DFT results

rev-vdW-DF2 run on K3Ag3SbAs [R3m] finished: calculated band gap = 1.3 eV
HSE06 run on tetragonal CrMn2Ga [P4/mmm], (110) facet, 4.0 Å thick layer finished: calculated band gap = 0.0 eV
HISS run on monoclinic Hg4S3Te [Pm] finished: calculated band gap = 0.3 eV
evGW0@r²SCAN run on orthorhombic Cs2As3 [Fmmm] finished: calculated band gap = 1.6 eV
optB86b-vdW run on monoclinic Al5P2As2Sb [Cm], (010) facet, 4.0 Å thick layer finished: calculated band gap = 1.9 eV
r²SCAN+rVV10 run on monoclinic Sr2Mg2SiSn [P21/m] finished: calculated band gap = 0.0 eV
HSEsol run on ullmannite-type IrSbSe [P213] finished: calculated band gap = 1.9 eV
LAK run on rhombohedral MgCdSe2 [R-3m], (11-20) facet, 5.9 Å thick layer finished: calculated band gap = 0.0 eV